With r2SCAN+rVV10, we obtain for monoclinic (P21/c) ZrO2 with In on 6.25% of the cation sites and compensating vacancies on 1.56% of the O sites (clamped to the polar phase's (111) plane at +2% biaxial strain, in its own lowest orientation, one quasi-random Zr30In2O63 cell) a mean bond length of indium atoms of 2.173 Å.